| compound | system | theory | remark | result |
|---|---|---|---|---|
| amorphous oxide with a metal composition of In:Ga:Zn = 4:1:1 | O atom (neighbours Ga at 1.94 Å (which has 4 O), Ga at 1.98 Å (3 O), In at 2.23 Å (6 O), In at 2.41 Å (5 O); 1.71 Å from the defect) at an O vacancy (charge 0; the missing O was bonded to 1 In and 2 Ga; nearest metals Ga at 1.4 Å, In at 1.9 Å, Ga at 2.0 Å, In at 3.5 Å and In at 3.6 Å), 1 eV broadening applied, energy calibrant: measured ZnO peak | r2SCAN with a full core hole | such values missed their lab check; a learned potential made the glass | onset of the O K-edge absorption (where the cross-section reaches 0.25 Mb) 531.98 eV; centroid of the O K-edge absorption (over 528 to 548 eV) 538.10 eV; peak energy of the O K-edge absorption (1st of 2 peaks) 533.6 eV; peak energy of the O K-edge absorption (2nd of 2 peaks) 536.9 eV |
| amorphous In-Ga-O with In:Ga = 3:1 | mean spectrum of 8 random O atoms, pristine structure from quench run 4, 1 eV line broadening, absolute energy scale set by the measured peak of ZnO | r2SCAN with half a core hole | such values missed their lab check; a learned potential made the glass | onset of the O K-edge absorption (where the cross-section reaches 0.25 Mb) 531.69 eV; centroid of the O K-edge absorption (over 528 to 548 eV) 538.71 eV; peak energy of the O K-edge absorption (1st of 2 peaks) 534.0 eV; peak energy of the O K-edge absorption (2nd of 2 peaks) 538.1 eV |
| amorphous oxide with a metal composition of In:Ga:Zn = 4:2:3 | O atom (neighbours Ga at 1.94 Å (which has 5 O), Zn at 1.96 Å (4 O), In at 2.21 Å (6 O), In at 2.25 Å (5 O); 2.45 Å from the defect) at an O vacancy (charge 0; the missing O was bonded to 3 In and 1 Zn; nearest metals In at 1.9 Å, In at 2.2 Å, Zn at 2.3 Å, In at 2.3 Å and Zn at 3.2 Å), 1 eV broadening applied, energy calibrant: measured ZnO peak | r2SCAN with a full core hole | such values missed their lab check; a learned potential made the glass; it may ionize in a larger cell | onset of the O K-edge absorption (where the cross-section reaches 0.25 Mb) 531.78 eV; centroid of the O K-edge absorption (over 528 to 548 eV) 538.97 eV; peak energy of the O K-edge absorption (1st of 4 peaks) 533.7 eV; peak energy of the O K-edge absorption (2nd of 4 peaks) 539.8 eV; peak energy of the O K-edge absorption (3rd of 4 peaks) 544.2 eV; peak energy of the O K-edge absorption (4th of 4 peaks) 546.9 eV |
| amorphous In-Ga-Zn oxide (In:Ga:Zn = 2:1:2) | O atom (neighbours Ga at 1.81 Å (which has 4 O), Ga at 1.85 Å (4 O), Zn at 1.95 Å (4 O)), defect-free, quenched sample 1, 1 eV broadening, energy scale calibrated to ZnO's measured peak | LAK with a full core hole on r2SCAN geometries | such values missed their lab check; a learned potential made the glass | onset of the O K-edge absorption (where the cross-section reaches 0.25 Mb) 532.76 eV; centroid of the O K-edge absorption (over 528 to 548 eV) 538.86 eV; peak energy of the O K-edge absorption (1st of 3 peaks) 534.4 eV; peak energy of the O K-edge absorption (2nd of 3 peaks) 536.7 eV; peak energy of the O K-edge absorption (3rd of 3 peaks) 543.7 eV |
| InGaZnO4 (amorphous, low density, 5.24 g/cm³) | mean spectrum of 8 random O atoms, pristine structure from quench run 4, 1 eV line broadening, absolute energy scale set by the measured peak of ZnO | LAK with a full core hole on r2SCAN geometries | such values missed their lab check; a learned potential made the glass | onset of the O K-edge absorption (where the cross-section reaches 0.25 Mb) 531.87 eV; centroid of the O K-edge absorption (over 528 to 548 eV) 538.46 eV; peak energy of the O K-edge absorption (the only peak) 533.9 eV |
| amorphous Ga2O3 | O atom (of a hydroxyl; neighbours Ga at 1.85 Å (which has 4 O), Ga at 1.94 Å (5 O); H at 1.008 Å; 1.01 Å from the defect) at interstitial H (charge +1; as a hydroxyl; nearest metals Ga at 2.2 Å, Ga at 2.3 Å, Ga at 2.6 Å, Ga at 2.9 Å and Ga at 2.9 Å), 1 eV broadening applied, energy calibrant: measured ZnO peak | LAK with a full core hole on r2SCAN geometries | such values missed their lab check; a learned potential made the glass; includes a lasting rearrangement of the glass | onset of the O K-edge absorption (where the cross-section reaches 0.25 Mb) 533.93 eV; centroid of the O K-edge absorption (over 528 to 548 eV) 540.09 eV; peak energy of the O K-edge absorption (the only peak) 539.8 eV |
| amorphous In-Ga-Zn oxide (In:Ga:Zn = 1:3:2) | O atom (neighbours Zn at 1.97 Å (which has 4 O), Zn at 2.00 Å (4 O), Zn at 2.07 Å (4 O), In at 2.09 Å (5 O)), defect-free, quenched sample 4, 1 eV broadening, energy scale calibrated to ZnO's measured peak | LAK with a full core hole on r2SCAN geometries | such values missed their lab check; a learned potential made the glass | onset of the O K-edge absorption (where the cross-section reaches 0.25 Mb) 531.58 eV; centroid of the O K-edge absorption (over 528 to 548 eV) 538.46 eV; peak energy of the O K-edge absorption (1st of 3 peaks) 534.0 eV; peak energy of the O K-edge absorption (2nd of 3 peaks) 537.6 eV; peak energy of the O K-edge absorption (3rd of 3 peaks) 545.0 eV |
| amorphous oxide with a metal composition of In:Ga:Zn = 5:1:6 | O atom (neighbours Zn at 1.93 Å (which has 4 O), Zn at 1.94 Å (5 O), Zn at 1.94 Å (4 O), Zn at 2.10 Å (5 O)), pristine structure from quench run 1, 1 eV line broadening, absolute energy scale set by the measured peak of ZnO | LAK with a full core hole on r2SCAN geometries | such values missed their lab check; a learned potential made the glass | onset of the O K-edge absorption (where the cross-section reaches 0.25 Mb) 532.42 eV; centroid of the O K-edge absorption (over 528 to 548 eV) 538.53 eV; peak energy of the O K-edge absorption (1st of 2 peaks) 535.2 eV; peak energy of the O K-edge absorption (2nd of 2 peaks) 537.6 eV |
| amorphous oxide with a metal composition of In:Ga:Zn = 3:1:1 | O atom (neighbours Zn at 1.91 Å (which has 4 O), In at 2.02 Å (6 O), In at 2.03 Å (6 O)), pristine structure from quench run 1, 1 eV line broadening, absolute energy scale set by the measured peak of ZnO | r2SCAN with half a core hole | such values missed their lab check; a learned potential made the glass | onset of the O K-edge absorption (where the cross-section reaches 0.25 Mb) 531.42 eV; centroid of the O K-edge absorption (over 528 to 548 eV) 538.87 eV; peak energy of the O K-edge absorption (1st of 4 peaks) 533.9 eV; peak energy of the O K-edge absorption (2nd of 4 peaks) 536.8 eV; peak energy of the O K-edge absorption (3rd of 4 peaks) 540.7 eV; peak energy of the O K-edge absorption (4th of 4 peaks) 546.3 eV |
| amorphous oxide with a metal composition of In:Ga:Zn = 1:1:4 | O atom (neighbours Zn at 1.87 Å (which has 3 O), Zn at 2.02 Å (5 O), Zn at 2.06 Å (4 O), Zn at 2.14 Å (5 O)), pristine structure from quench run 1, 1 eV line broadening, absolute energy scale set by the measured peak of ZnO | r2SCAN with half a core hole | such values missed their lab check; a learned potential made the glass | onset of the O K-edge absorption (where the cross-section reaches 0.25 Mb) 531.52 eV; centroid of the O K-edge absorption (over 528 to 548 eV) 538.74 eV; peak energy of the O K-edge absorption (1st of 4 peaks) 533.8 eV; peak energy of the O K-edge absorption (2nd of 4 peaks) 536.0 eV; peak energy of the O K-edge absorption (3rd of 4 peaks) 539.1 eV; peak energy of the O K-edge absorption (4th of 4 peaks) 544.8 eV |
| amorphous oxide with a metal composition of In:Ga:Zn = 1:1:2 | O atom (neighbours Ga at 1.82 Å (which has 4 O), Zn at 1.94 Å (4 O), In at 2.10 Å (5 O)), pristine structure from quench run 2, 1 eV line broadening, absolute energy scale set by the measured peak of ZnO | LAK with a full core hole on r2SCAN geometries | such values missed their lab check; a learned potential made the glass | onset of the O K-edge absorption (where the cross-section reaches 0.25 Mb) 532.00 eV; centroid of the O K-edge absorption (over 528 to 548 eV) 538.45 eV; peak energy of the O K-edge absorption (1st of 3 peaks) 534.4 eV; peak energy of the O K-edge absorption (2nd of 3 peaks) 536.3 eV; peak energy of the O K-edge absorption (3rd of 3 peaks) 540.2 eV |
| amorphous In-Zn-O with In:Zn = 1:1 | O atom (neighbours Zn at 1.90 Å (which has 4 O), In at 2.23 Å (6 O), In at 2.31 Å (5 O), In at 2.32 Å (6 O)), pristine structure from quench run 4, 1 eV line broadening, absolute energy scale set by the measured peak of ZnO | r2SCAN with half a core hole | such values missed their lab check; a learned potential made the glass | onset of the O K-edge absorption (where the cross-section reaches 0.25 Mb) 531.03 eV; centroid of the O K-edge absorption (over 528 to 548 eV) 538.28 eV; peak energy of the O K-edge absorption (1st of 3 peaks) 534.4 eV; peak energy of the O K-edge absorption (2nd of 3 peaks) 537.5 eV; peak energy of the O K-edge absorption (3rd of 3 peaks) 538.9 eV |
| amorphous In2O3 | O atom (neighbours In at 2.07 Å (which has 4 O), In at 2.11 Å (5 O), In at 2.16 Å (6 O); 2.58 Å from the defect) at an O vacancy (charge 0; the missing O was bonded to 3 In; nearest metals In at 1.7 Å, In at 2.1 Å, In at 2.3 Å, In at 3.3 Å and In at 4.0 Å), 1 eV broadening, energy scale calibrated to ZnO's measured peak | r2SCAN with half a core hole | such values missed their lab check; a learned potential made the glass; the structure isn't a minimum in HSE06; it may ionize in a larger cell | onset of the O K-edge absorption (where the cross-section reaches 0.25 Mb) 530.65 eV; centroid of the O K-edge absorption (over 528 to 548 eV) 538.10 eV; peak energy of the O K-edge absorption (1st of 3 peaks) 533.2 eV; peak energy of the O K-edge absorption (2nd of 3 peaks) 537.7 eV; peak energy of the O K-edge absorption (3rd of 3 peaks) 539.9 eV |
| amorphous oxide with a metal composition of In:Ga:Zn = 2:1:1 | O atom (neighbours Zn at 2.00 Å (which has 3 O), In at 2.06 Å (5 O), In at 2.11 Å (5 O); 2.92 Å from the defect) at an O vacancy (charge 0; the missing O was bonded to 3 In and 1 Zn; nearest metals Zn at 1.8 Å, In at 1.9 Å, In at 2.1 Å, In at 2.2 Å and In at 3.6 Å), 1 eV broadening applied, energy calibrant: measured ZnO peak | r2SCAN with a full core hole | such values missed their lab check; a learned potential made the glass; includes a lasting rearrangement of the glass | onset of the O K-edge absorption (where the cross-section reaches 0.25 Mb) 530.88 eV; centroid of the O K-edge absorption (over 528 to 548 eV) 538.58 eV; peak energy of the O K-edge absorption (1st of 5 peaks) 532.8 eV; peak energy of the O K-edge absorption (2nd of 5 peaks) 535.3 eV; peak energy of the O K-edge absorption (3rd of 5 peaks) 537.9 eV; peak energy of the O K-edge absorption (4th of 5 peaks) 541.7 eV |
| amorphous oxide with a metal composition of In:Ga:Zn = 1:3:6 | O atom (neighbours Ga at 1.90 Å (which has 4 O), Zn at 1.96 Å (3 O), Zn at 2.03 Å (5 O), Zn at 2.07 Å (3 O); 2.93 Å from the defect) at an O vacancy (charge 0; the missing O was bonded to 1 Ga and 3 Zn; nearest metals Ga at 1.6 Å, Zn at 1.6 Å, Zn at 1.9 Å, Zn at 2.5 Å and Zn at 3.3 Å), 1 eV broadening applied, energy calibrant: measured ZnO peak | r2SCAN with a full core hole | such values missed their lab check; a learned potential made the glass | onset of the O K-edge absorption (where the cross-section reaches 0.25 Mb) 532.33 eV; centroid of the O K-edge absorption (over 528 to 548 eV) 538.89 eV; peak energy of the O K-edge absorption (1st of 3 peaks) 534.3 eV; peak energy of the O K-edge absorption (2nd of 3 peaks) 537.6 eV; peak energy of the O K-edge absorption (3rd of 3 peaks) 546.1 eV |
| amorphous oxide with a metal composition of In:Ga:Zn = 10:1:1 | O atom (neighbours In at 2.11 Å (which has 5 O), In at 2.23 Å (4 O), In at 2.25 Å (5 O), In at 2.34 Å (5 O); 2.09 Å from the defect) at an O vacancy (charge +2; the missing O was bonded to 4 In; nearest metals In at 2.1 Å, In at 2.3 Å, In at 2.7 Å, In at 2.9 Å and In at 3.2 Å), 1 eV broadening applied, energy calibrant: measured ZnO peak | r2SCAN with half a core hole | such values missed their lab check; a learned potential made the glass | onset of the O K-edge absorption (where the cross-section reaches 0.25 Mb) 531.23 eV; centroid of the O K-edge absorption (over 528 to 548 eV) 538.16 eV; peak energy of the O K-edge absorption (1st of 3 peaks) 533.0 eV; peak energy of the O K-edge absorption (2nd of 3 peaks) 536.3 eV; peak energy of the O K-edge absorption (3rd of 3 peaks) 538.0 eV |
| amorphous oxide with a metal composition of In:Ga:Zn = 2:2:1 | O atom (of a hydroxyl; neighbours Zn at 1.99 Å (which has 4 O), In at 2.17 Å (5 O), In at 2.59 Å (6 O); H at 1.010 Å; 1.01 Å from the defect) at interstitial H (charge +1; as a hydroxyl; nearest metals Zn at 2.4 Å, In at 2.6 Å, In at 2.7 Å, Zn at 2.8 Å and Ga at 2.9 Å), 1 eV broadening applied, energy calibrant: measured ZnO peak | r2SCAN with a full core hole | such values missed their lab check; a learned potential made the glass | onset of the O K-edge absorption (where the cross-section reaches 0.25 Mb) 532.72 eV; centroid of the O K-edge absorption (over 528 to 548 eV) 539.44 eV; peak energy of the O K-edge absorption (1st of 3 peaks) 534.3 eV; peak energy of the O K-edge absorption (2nd of 3 peaks) 539.4 eV; peak energy of the O K-edge absorption (3rd of 3 peaks) 543.8 eV |
| amorphous In-Zn-O with In:Zn = 1:3 | O atom (neighbours Zn at 1.93 Å (which has 4 O), Zn at 1.94 Å (4 O), Zn at 2.05 Å (4 O), In at 2.26 Å (5 O)), pristine structure from quench run 1, 1 eV line broadening, absolute energy scale set by the measured peak of ZnO | LAK with a full core hole on r2SCAN geometries | such values missed their lab check; a learned potential made the glass | onset of the O K-edge absorption (where the cross-section reaches 0.25 Mb) 531.84 eV; centroid of the O K-edge absorption (over 528 to 548 eV) 538.85 eV; peak energy of the O K-edge absorption (1st of 4 peaks) 535.7 eV; peak energy of the O K-edge absorption (2nd of 4 peaks) 537.3 eV; peak energy of the O K-edge absorption (3rd of 4 peaks) 541.8 eV; peak energy of the O K-edge absorption (4th of 4 peaks) 545.7 eV |
| amorphous oxide with a metal composition of In:Ga:Zn = 3:1:2 | O atom (neighbours Zn at 1.83 Å (which has 3 O), In at 2.09 Å (5 O), In at 2.11 Å (6 O); 2.98 Å from the defect) at an O vacancy (charge +2; the missing O was bonded to 2 In and 2 Zn; nearest metals Zn at 1.9 Å, In at 2.2 Å, In at 2.3 Å, Zn at 2.5 Å and In at 3.6 Å), 1 eV broadening applied, energy calibrant: measured ZnO peak | LAK with a full core hole on r2SCAN geometries | such values missed their lab check; a learned potential made the glass | onset of the O K-edge absorption (where the cross-section reaches 0.25 Mb) 531.69 eV; centroid of the O K-edge absorption (over 528 to 548 eV) 538.46 eV; peak energy of the O K-edge absorption (1st of 5 peaks) 533.3 eV; peak energy of the O K-edge absorption (2nd of 5 peaks) 537.8 eV; peak energy of the O K-edge absorption (3rd of 5 peaks) 540.0 eV; peak energy of the O K-edge absorption (4th of 5 peaks) 542.8 eV |
| amorphous In-Ga-O with In:Ga = 1:1 | O atom (neighbours In at 2.03 Å (which has 6 O), In at 2.07 Å (6 O), In at 2.14 Å (6 O)), pristine structure from quench run 3, 1 eV line broadening, absolute energy scale set by the measured peak of ZnO | r2SCAN with half a core hole | such values missed their lab check; a learned potential made the glass | onset of the O K-edge absorption (where the cross-section reaches 0.25 Mb) 531.37 eV; centroid of the O K-edge absorption (over 528 to 548 eV) 538.23 eV; peak energy of the O K-edge absorption (1st of 2 peaks) 533.8 eV; peak energy of the O K-edge absorption (2nd of 2 peaks) 538.7 eV |
| amorphous In-Ga-Zn oxide (In:Ga:Zn = 5:1:3) | O atom (neighbours Ga at 1.84 Å (which has 4 O), Ga at 1.91 Å (3 O), In at 2.16 Å (6 O); 3.09 Å from the defect) at an O vacancy (charge 0; the missing O was bonded to 2 In, 1 Ga and 1 Zn; nearest metals Ga at 1.7 Å, Zn at 1.7 Å, In at 2.5 Å, In at 3.0 Å and Ga at 3.5 Å), 1 eV broadening, energy scale calibrated to ZnO's measured peak | r2SCAN with half a core hole | such values missed their lab check; a learned potential made the glass | onset of the O K-edge absorption (where the cross-section reaches 0.25 Mb) 532.06 eV; centroid of the O K-edge absorption (over 528 to 548 eV) 538.86 eV; peak energy of the O K-edge absorption (1st of 3 peaks) 536.7 eV; peak energy of the O K-edge absorption (2nd of 3 peaks) 538.8 eV; peak energy of the O K-edge absorption (3rd of 3 peaks) 545.2 eV |